First-principles data

Within r²SCAN, vacancy-mediated migration of Sc in Si2 Ti1 in Cmcm (Ti-site substitution plus Ti vacancy, a < c < b cell convention) is found to have a Bader atomic charge of scandium in the transition-state configuration of 1.35 e, a μ(Sc) at the transition state of 0 μ_B, a relaxation volume ΔV_rel at the transition state of 11.1 Å³, a shortest Sc–Si separation in the transition-state geometry of 2.60 Å and a shortest Sc–Ti separation in the transition-state geometry of 3.07 Å.

A defect pair of Na replacing Mg and Sc replacing Mg in Mg1 O1 (charge 0, atom: Sc with 6 O at 2.08 to 2.13 Å, part of the defect) was studied in r²SCAN, where its QTAIM atomic charge of Sc in the ground state equals 2.02 e.